We ran transition-state theory on r2SCAN+rVV10 on the reaction [C4H9O3P]H* + RuCp2 → [C4H9O3P]Ru(C5H5)* + CpH (RuCp2 = bis(cyclopentadienyl)ruthenium) at a full inhibitor layer of butylphosphonic acid (bound by BuPO3H2 → PC4H10O3* + ½ H2; 5.6 per nm²) on TiN (100), bare (A = 1.78 nm², P = 10 Pa) (remark: not checked against measurements; from a constrained structure, not a true saddle; with estimated vibrations) and found that its log10 of the probability of reaction per gas-surface collision at 250 °C is -86.3. We ran transition-state theory on rev-vdW-DF2//r2SCAN+rVV10 on the reaction RuO4 → RuO3* + O* on bare Ir(111) (1.02 nm² cell, gas at 10 Pa) (remark: this method missed its lab check on sticking probabilities; a higher saddle may lie on the way; a lower, reacted state exists; an upper limit; no saddle was found) and found that its log10 of the probability of reaction per gas-surface collision at 250 °C is 0.0. When the gas-phase abstraction Ir(EtCp)(chd) + CH3 → Ir(cyclo[C(CHCH3)CHCHCHCH])(chd) + CH4 (chd: 1,3-cyclohexadiene) is calculated with transition-state theory with Eckart tunneling on ωB97M-V//ωB97X-D3(BJ) (remark: not checked against measurements), the log10 of the per-collision reaction probability at 100 °C in the high-pressure limit is -8.9, the log10 of the per-collision reaction probability at 200 °C in the high-pressure limit is -8.1, the log10 of the per-collision reaction probability at 300 °C in the high-pressure limit is -7.5 and the log10 of the per-collision reaction probability at 400 °C in the high-pressure limit is -7.0. When the reaction MoOCl4 → MoOCl3* + Cl* at a full inhibitor layer of trimethoxy(propyl)silane (bound by Si(nPr)(OMe)3 → SiC5H13O2* + CH2O* + ½ H2; 2.0 per nm²), less one molecule per cell, on clean Mo(110) surface (A = 1.54 nm², P = 10 Pa) is calculated with transition-state theory on rev-vdW-DF2//r2SCAN+rVV10 (remark: not checked against measurements; an upper limit; with estimated vibrations), the log10 of the probability of reaction per gas-surface collision at 400 °C is 0.0. When the reaction Mo(C6H6)2 → C12H11Mo* + H* (by C-H scission) at a full inhibitor layer of (dimethylamino)trimethylsilane (bound by SiMe3(NMe2) → SiC5H14N* + ½ H2; 2.0 per nm²), less one molecule per cell, on bare W(110) (1.48 nm² cell, gas at 10 Pa) is calculated with transition-state theory on optB88-vdW//r2SCAN+rVV10 (remark: not checked against measurements; a structure isn't fully relaxed; with estimated vibrations), the log10 of the probability of reaction per gas-surface collision at 250 °C is 0.0. When the reaction Ru(PhEt)(Et-chd) → Ru(PhEt)* + Et-chd (Ru(PhEt)(Et-chd) = (1-ethyl-1,4-cyclohexadiene)(ethylbenzene)ruthenium) on a-TiO2 (4.1 OH/nm²) (A = 1.46 nm², P = 10 Pa) is calculated with transition-state theory on rev-vdW-DF2//r2SCAN+rVV10 (remark: this method missed its lab check on sticking probabilities; a higher saddle may lie on the way; a lower path may exist; an upper limit; its electronic state is in doubt; may be too low, as electrons probably enter the slab's coarsely sampled conduction band; one patch of a glass that a learned potential made), the log10 of the probability of reaction per gas-surface collision at 250 °C is -9.9. When the gas-phase reaction Hf(CH3)2Cp2 + B(OH)(OSiH3)2 → Hf(OB(OSiH3)2)(CH3)Cp2 + CH4 (second reactant: a molecular model of boron's hydroxyl; surface modeled: silica) is calculated with transition-state theory with Eckart tunneling on ωB97M-V//ωB97X-D3(BJ) (remark: not checked against measurements), the log10 of the per-collision reaction probability at 100 °C in the high-pressure limit is -11.2, the log10 of the per-collision reaction probability at 200 °C in the high-pressure limit is -10.6, the log10 of the per-collision reaction probability at 300 °C in the high-pressure limit is -10.1 and the log10 of the per-collision reaction probability at 400 °C in the high-pressure limit is -9.8. When the gas-phase reaction Si(CH3)2(N(CH3)2)2 + SiH(OSiH3)3 → Si(CH3)2(N(CH3)2)(Si(OSiH3)3) + HN(CH3)2 (second reactant: a molecular model of a hydride; surface modeled: silica) is calculated with transition-state theory with Eckart tunneling on ωB97M-V//ωB97X-D3(BJ) (remark: not checked against measurements), the log10 of the per-collision reaction probability at 100 °C in the high-pressure limit is -33.1, the log10 of the per-collision reaction probability at 200 °C in the high-pressure limit is -27.5, the log10 of the per-collision reaction probability at 300 °C in the high-pressure limit is -23.8 and the log10 of the per-collision reaction probability at 400 °C in the high-pressure limit is -21.3. We ran transition-state theory with Eckart tunneling on ωB97M-V//ωB97X-D3(BJ) on the gas-phase protolysis Ru(C2H5)Cp(CO)2 + HI → RuCpI(CO)2 + C2H6 (remark: this method missed its lab check on rates) and found that its log10 of the per-collision reaction probability at 100 °C in the high-pressure limit is -12.7, its log10 of the per-collision reaction probability at 200 °C in the high-pressure limit is -11.0, its log10 of the per-collision reaction probability at 300 °C in the high-pressure limit is -9.9 and its log10 of the per-collision reaction probability at 400 °C in the high-pressure limit is -9.1. When the gas-phase oxidative addition Rh(Me-amd)(CO)2 + NH3 → RhH(Me-amd)(NH2)(CO)2 (Me-amd: N,N'-dimethylacetamidinate) is calculated with transition-state theory with Eckart tunneling on ωB97M-V//ωB97X-D3(BJ) (remark: this method missed its lab check on rates; may be far slower at low pressure), the log10 of the per-collision reaction probability at 100 °C in the high-pressure limit is -29.1, the log10 of the per-collision reaction probability at 200 °C in the high-pressure limit is -24.0, the log10 of the per-collision reaction probability at 300 °C in the high-pressure limit is -20.6 and the log10 of the per-collision reaction probability at 400 °C in the high-pressure limit is -18.1. When the gas-phase oxidative addition RhCl(PF3)2 + H2O → RhH(OH)Cl(PF3)2 is calculated with transition-state theory with Eckart tunneling on ωB97M-V//ωB97X-D3(BJ) (remark: this method missed its lab check on rates; may be far slower at low pressure), the log10 of the per-collision reaction probability at 100 °C in the high-pressure limit is -14.8, the log10 of the per-collision reaction probability at 200 °C in the high-pressure limit is -12.7, the log10 of the per-collision reaction probability at 300 °C in the high-pressure limit is -11.2 and the log10 of the per-collision reaction probability at 400 °C in the high-pressure limit is -10.2. When the gas-phase reaction Zr(N(CH3)2)4 + cyclo[NHSiH2NHSiH2] → Zr(cyclo[NSiH2NHSiH2])(N(CH3)2)3 + HN(CH3)2 (second reactant: a molecular model of a silazane ring of two Si; surface modeled: silicon nitride) is calculated with transition-state theory with Eckart tunneling on ωB97M-V//ωB97X-D3(BJ) (remark: not checked against measurements; a structure keeps a stray imaginary mode; overstated, as the saddle lies below the reactants), the log10 of the per-collision reaction probability at 100 °C in the high-pressure limit is -5.9, the log10 of the per-collision reaction probability at 200 °C in the high-pressure limit is -6.0, the log10 of the per-collision reaction probability at 300 °C in the high-pressure limit is -6.0 and the log10 of the per-collision reaction probability at 400 °C in the high-pressure limit is -6.0. When the gas-phase abstraction Hf(N(CH3)2)4 + H → Hf(CH3NCH2)(N(CH3)2)3 + H2 is calculated with transition-state theory with Eckart tunneling on ωB97M-V//ωB97X-D3(BJ) (remark: not checked against measurements), the log10 of the per-collision reaction probability at 100 °C in the high-pressure limit is -3.4, the log10 of the per-collision reaction probability at 200 °C in the high-pressure limit is -3.0, the log10 of the per-collision reaction probability at 300 °C in the high-pressure limit is -2.8 and the log10 of the per-collision reaction probability at 400 °C in the high-pressure limit is -2.6. When the reaction Ru(tmm)(CO)3 → Ru(tmm)(CO)2* + CO (Ru(tmm)(CO)3 = tricarbonyl(trimethylenemethane)ruthenium) at a full inhibitor layer of acetic acid (bound by AcOH + OH* → C2H3O2* + H2O; 4.5 per nm²), less one molecule per cell, on monoclinic ZrO2(-111), hydroxylated (4.5 bridging OH per nm²) (A = 1.33 nm², P = 10 Pa) is calculated with transition-state theory on rev-vdW-DF2//r2SCAN+rVV10 (remark: not checked against measurements; no saddle was found; the products lie above the transition state; with estimated vibrations), the log10 of the probability of reaction per gas-surface collision at 250 °C is -17.3. When the reaction N-H* + Hf(OtBu)4 → N-Hf(OtBu)3* + tBuOH (Hf(OtBu)4 = tetrakis(tert-butoxo)hafnium) at a full inhibitor layer of acetylacetone (enol) (bound by Hacac + NH2* → C5H7O2* + NH3; 3.4 per nm²), less one molecule per cell, on amorphous Si3N4 with 4.3 NH2 and 4.3 NH per nm² (1.16 nm² cell, gas at 10 Pa) is calculated with transition-state theory on rev-vdW-DF2//r2SCAN+rVV10 (remark: not checked against measurements; a higher saddle may lie on the way; its edge-sharing tetrahedra may be unusually reactive; one patch of a glass that a learned potential made; the slab has a lower form; with estimated vibrations), the log10 of the probability of reaction per gas-surface collision at 250 °C is -39.4. When the gas-phase reaction Si(CH3)2(N(CH3)2)2 + SiH(NH2)3 → SiH(CH3)2(N(CH3)2) + Si(NH2)3(N(CH3)2) (second reactant: a molecular model of a hydride on nitride; surface modeled: silicon nitride) is calculated with transition-state theory with Eckart tunneling on ωB97M-V//ωB97X-D3(BJ) (remark: not checked against measurements), the log10 of the per-collision reaction probability at 100 °C in the high-pressure limit is -20.6, the log10 of the per-collision reaction probability at 200 °C in the high-pressure limit is -17.9, the log10 of the per-collision reaction probability at 300 °C in the high-pressure limit is -16.1 and the log10 of the per-collision reaction probability at 400 °C in the high-pressure limit is -14.8. We ran transition-state theory on optB88-vdW//r2SCAN+rVV10 on the reaction [C4H9S]* + Ru(EtCp)2 → EtCp* + [C4H9S]Ru(EtCp) (Ru(EtCp)2 = bis(ethylcyclopentadienyl)ruthenium) at a full inhibitor layer of butanethiol (bound by BuSH + OH* → C4H9S* + H2O; 5.6 per nm²) on Cu2O(100) with bridging OH at an areal density of 5.6/nm², standing in for copper's native oxide (A = 1.43 nm², P = 10 Pa) (remark: not checked against measurements; a surface atom is drawn up, over an unknown barrier; an inhibitor lifts off the surface, over an unknown barrier; from a constrained structure, not a true saddle; with estimated vibrations) and found that its log10 of the probability of reaction per gas-surface collision at 250 °C is -57.0. When the homogeneous gas reaction in which Co(CO)3 oxidatively adds H2 to afford CoH2(CO)3 is calculated with transition-state theory with Eckart tunneling on ωB97M-V//ωB97X-D3(BJ) (remark: this method missed its lab check on rates; a lower saddle may exist; may be far slower at low pressure), the log10 of the per-collision reaction probability at 100 °C in the high-pressure limit is -7.5, the log10 of the per-collision reaction probability at 200 °C in the high-pressure limit is -6.6, the log10 of the per-collision reaction probability at 300 °C in the high-pressure limit is -5.9 and the log10 of the per-collision reaction probability at 400 °C in the high-pressure limit is -5.5. We ran transition-state theory with Eckart tunneling on ωB97M-V//ωB97X-D3(BJ) on the gas-phase reaction HfCpCl3 + cyclo[OSiH2OSiH2] → Hf(OSiH2OSiH2(cyclo[CHCHCHCHCH]))Cl3 (second reactant: a molecular model of a siloxane ring of two Si; surface modeled: silica) (remark: not checked against measurements) and found that its log10 of the per-collision reaction probability at 100 °C in the high-pressure limit is -15.8, its log10 of the per-collision reaction probability at 200 °C in the high-pressure limit is -13.7, its log10 of the per-collision reaction probability at 300 °C in the high-pressure limit is -12.4 and its log10 of the per-collision reaction probability at 400 °C in the high-pressure limit is -11.4. When Zn(CH3)2 + HCOOH → Zn(HCOO)(CH3) + CH4 (gas-phase protonolysis) is calculated with transition-state theory with Eckart tunneling on ωB97M-V//ωB97X-D3(BJ) (remark: this method missed its lab check on rates), the log10 of the per-collision reaction probability at 100 °C in the high-pressure limit is -5.6, the log10 of the per-collision reaction probability at 200 °C in the high-pressure limit is -5.4, the log10 of the per-collision reaction probability at 300 °C in the high-pressure limit is -5.3 and the log10 of the per-collision reaction probability at 400 °C in the high-pressure limit is -5.2. We ran transition-state theory with Eckart tunneling on ωB97M-V//ωB97X-D3(BJ) on the gas-phase protolysis Si(CH3)3(N(CH3)2) + CH3OH → Si(CH3)2(N(CH3)2)(OCH3) + CH4 (remark: this method missed its lab check on rates) and found that its log10 of the per-collision reaction probability at 100 °C in the high-pressure limit is -30.3, its log10 of the per-collision reaction probability at 200 °C in the high-pressure limit is -25.3, its log10 of the per-collision reaction probability at 300 °C in the high-pressure limit is -21.9 and its log10 of the per-collision reaction probability at 400 °C in the high-pressure limit is -19.5. When the reaction O-H* + Ru(EtCp)(NC4H4) → O-Ru(EtCp)* + pyrrole (Ru(EtCp)(NC4H4) = (ethylcyclopentadienyl)(pyrrolyl)ruthenium) at a full inhibitor layer of acetic acid (bound by AcOH + OH* → C2H3O2* + H2O; 0.7 per nm²) on SiOCH, modeled as methylated amorphous SiO2 with 2.8 Si-CH3 and 1.4 OH per nm² (A = 1.45 nm², P = 10 Pa) is calculated with transition-state theory on HSE06-D3(BJ)//r2SCAN+rVV10 (remark: not checked against measurements; no saddle was found; one patch of a glass that a learned potential made; the products lie above the transition state; the slab may have a lower form; with estimated vibrations), the log10 of the probability of reaction per gas-surface collision at 250 °C is -14.3. When the gas-phase silylation Ni(tmeda)Cl2 + Si2H6 → Ni(tmeda)(SiH3)Cl + SiH3Cl (tmeda: tetramethylethylenediamine) is calculated with transition-state theory with Eckart tunneling on ωB97M-V//ωB97X-D3(BJ) (remark: not checked against measurements; needs a change of spin, so may be far slower), the base-10 logarithm of the high-pressure-limit probability of reaction per collision on the singlet potential energy surface at 100 °C is -20.9, the base-10 logarithm of the high-pressure-limit probability of reaction per collision on the singlet potential energy surface at 200 °C is -17.9, the base-10 logarithm of the high-pressure-limit probability of reaction per collision on the singlet potential energy surface at 300 °C is -15.9 and the base-10 logarithm of the high-pressure-limit probability of reaction per collision on the singlet potential energy surface at 400 °C is -14.5. We ran transition-state theory with Eckart tunneling on ωB97M-V//ωB97X-D3(BJ) on SiH3N(CH3)2 + HI → SiH3I + HN(CH3)2 (gas-phase protonolysis) (remark: this method missed its lab check on rates; overstated, as the saddle lies below the reactants) and found that its log10 of the per-collision reaction probability at 100 °C in the high-pressure limit is -2.5, its log10 of the per-collision reaction probability at 200 °C in the high-pressure limit is -2.9, its log10 of the per-collision reaction probability at 300 °C in the high-pressure limit is -3.2 and its log10 of the per-collision reaction probability at 400 °C in the high-pressure limit is -3.4. When the homogeneous gas reaction in which Pt(PF3)3 oxidatively adds HCl to afford PtHCl(PF3)3 is calculated with transition-state theory with Eckart tunneling on ωB97M-V//ωB97X-D3(BJ) (remark: this method missed its lab check on rates; may be far slower at low pressure), the log10 of the per-collision reaction probability at 100 °C in the high-pressure limit is -11.8, the log10 of the per-collision reaction probability at 200 °C in the high-pressure limit is -10.2, the log10 of the per-collision reaction probability at 300 °C in the high-pressure limit is -9.2 and the log10 of the per-collision reaction probability at 400 °C in the high-pressure limit is -8.4. When the gas-phase reaction Hf(CH3O)3Cp + C6H5OH → Hf(OC6H5)(CH3O)2Cp + CH3OH (second reactant: a molecular model of a phenolic hydroxyl; surface modeled: an oxidised carbon mask, or a resist) is calculated with transition-state theory with Eckart tunneling on ωB97M-V//ωB97X-D3(BJ) (remark: not checked against measurements; overstated, as the saddle lies below the reactants), the log10 of the per-collision reaction probability at 100 °C in the high-pressure limit is -4.6, the log10 of the per-collision reaction probability at 200 °C in the high-pressure limit is -5.2, the log10 of the per-collision reaction probability at 300 °C in the high-pressure limit is -5.6 and the log10 of the per-collision reaction probability at 400 °C in the high-pressure limit is -5.8. When RhCl(CO)2 + N2H4 → Rh(NH2NH)(CO)2 + HCl (gas-phase protonolysis) is calculated with transition-state theory with Eckart tunneling on ωB97M-V//ωB97X-D3(BJ) (remark: this method missed its lab check on rates; overstated, as the saddle lies below the reactants; the pair may be trapped as a complex), the log10 of the per-collision reaction probability at 100 °C in the high-pressure limit is -0.9, the log10 of the per-collision reaction probability at 200 °C in the high-pressure limit is -1.3, the log10 of the per-collision reaction probability at 300 °C in the high-pressure limit is -2.0 and the log10 of the per-collision reaction probability at 400 °C in the high-pressure limit is -2.6. When the gas-phase formation of Pt(CH3)Cl(CO)2 and Al(CH3)Cl2 from Pt(CH3)2(CO)2 and AlCl3 via ligand exchange is calculated with transition-state theory with Eckart tunneling on ωB97M-V//ωB97X-D3(BJ) (remark: not checked against measurements; overstated, as the saddle lies below the reactants), the log10 of the per-collision reaction probability at 100 °C in the high-pressure limit is -6.8, the log10 of the per-collision reaction probability at 200 °C in the high-pressure limit is -6.7, the log10 of the per-collision reaction probability at 300 °C in the high-pressure limit is -6.6 and the log10 of the per-collision reaction probability at 400 °C in the high-pressure limit is -6.5. We ran transition-state theory with Eckart tunneling on ωB97M-V//ωB97X-D3(BJ) on the gas-phase silylation SiHCl3 + SiHCl3 → SiHCl2SiCl3 + HCl (remark: not checked against measurements) and found that its log10 of the per-collision reaction probability at 100 °C in the high-pressure limit is -43.9, its log10 of the per-collision reaction probability at 200 °C in the high-pressure limit is -35.7, its log10 of the per-collision reaction probability at 300 °C in the high-pressure limit is -30.3 and its log10 of the per-collision reaction probability at 400 °C in the high-pressure limit is -26.4. When the gas-phase formation of MoH(O)Cl3 and AlH2Cl from MoOCl4 and AlH3 via ligand exchange is calculated with transition-state theory with Eckart tunneling on ωB97M-V//ωB97X-D3(BJ) (ωB97X-V for some structures) (remark: not checked against measurements; in ωB97M-V at 300 °C it's limited by collisions, so only an upper bound; overstated, as the saddle lies below the reactants), the log10 of the per-collision reaction probability at 100 °C in the high-pressure limit is 0.0, the log10 of the per-collision reaction probability at 200 °C in the high-pressure limit is 0.0, the log10 of the per-collision reaction probability at 300 °C in the high-pressure limit is 0.0 and the log10 of the per-collision reaction probability at 400 °C in the high-pressure limit is 0.0. When the gas-phase reaction MoOF4 + Si(NH2)4 → MoO(NH2)F3 + SiF(NH2)3 (second reactant: a molecular model of an amino group; surface modeled: silicon nitride) is calculated with transition-state theory with Eckart tunneling on ωB97M-V//ωB97X-D3(BJ) (remark: not checked against measurements; overstated, as the saddle lies below the reactants), the log10 of the per-collision reaction probability at 100 °C in the high-pressure limit is -4.2, the log10 of the per-collision reaction probability at 200 °C in the high-pressure limit is -4.4, the log10 of the per-collision reaction probability at 300 °C in the high-pressure limit is -4.6 and the log10 of the per-collision reaction probability at 400 °C in the high-pressure limit is -4.7. When the gas-phase protolysis WF6 + (CH3)2NNH2 → W(CH3N(CH3)NH)F5 + HF is calculated with transition-state theory with Eckart tunneling on ωB97M-V//ωB97X-D3(BJ) (remark: this method missed its lab check on rates), the log10 of the per-collision reaction probability at 100 °C in the high-pressure limit is -15.4, the log10 of the per-collision reaction probability at 200 °C in the high-pressure limit is -13.5, the log10 of the per-collision reaction probability at 300 °C in the high-pressure limit is -12.2 and the log10 of the per-collision reaction probability at 400 °C in the high-pressure limit is -11.3.